DFT results

ZrTi (C2/m, monoclinic) by DFT (PBE) => mean separation ⟨d⟩ between zirconium and its 12 closest neighbors 3.078 Å, mean separation ⟨d⟩ between titanium and its 12 closest neighbors 3.061 Å